amorphous Al2O3 with 7.2 OH per nm², ethanol adsorbed, 1.11 nm² cell; r2SCAN+rVV10 (remark: one patch of a glass that a learned potential made; the slab has a lower form); d_min(O_molecule–Al_surface): 1.98 Å; net QTAIM (Bader) charge of the adsorbed species: 0.00 e